Simulation summary

When tetragonal intermetallic FePt6Zn [#123] is calculated with MACE-MPA-0 (machine-learned potential), the cell volume per atom is 15.1 Å3/atom. When tetragonal AlB4N5 [#82] is calculated with PET-MAD-S 1.6 (machine-learned potential) (remark: without LO-TO splitting), the maximum zone-center phonon frequency (no LO-TO splitting) is 1050 1/cm. When Sc3Hf2TaIr6 [Cmmm] is calculated with r2SCAN+SOC, the cell volume per atom is 16.8 Å3/atom. We ran r2SCAN meta-GGA on orthorhombic CdZn4O5 (cadmium zinc oxide) [#71] and found that its conduction-band effective mass is 0.19 mₑ. When Mg2SnS2Te [P3m1] is calculated with DFT-LDA, the conduction-band effective mass is 0.30 mₑ. When monoclinic barium diphosphate [#12] is calculated with r2SCAN meta-GGA, the strong-absorption onset (α = 10 μm⁻¹) is 6.808 eV, the 589 nm reflectivity is 6.156 %, the refractive index n (λ = 589 nm) is 1.660, the imaginary part of the refractive index at 589 nm is 0.000, the refractive index n (λ = 193 nm) is 1.952 and the imaginary part of the refractive index at 193 nm is 0.070. We ran PET-OMAD-S+D3(BJ) (machine-learned potential) on trigonal AlAsSiS [#156] (remark: doubtful: it relaxed to a cell whose proportions differ from the given one's by over 8%) and found that its lowest optical-branch frequency at the BZ center (negative for an imaginary mode) is 60.05 1/cm. We ran r2SCAN+D3(BJ) on monoclinic C14H8Se2 [#14] (constrained to the C14H8S2 lattice) and found that its nearest-neighbor distance averaged over all atoms is 1.225 Å and its ⟨d⟩ from the Se site to its 2 NNs is 1.877 Å.